Calculated properties

- Al4GeO8 (C2/m): TASK m$_e$* 0.52 m0
- Cs$_2$BiF$_6$ (cesium bismuth fluoride) (P$\bar{3}$m1): SevenNet-0 (machine-learned potential) Voigt–Reuss–Hill shear modulus 7.54 GPa, VRH Young's modulus 19.48 GPa, stiffness matrix element C11 30.54 GPa, stiffness matrix element C12 12.36 GPa, stiffness matrix element C13 10.06 GPa, stiffness matrix element C33 19.19 GPa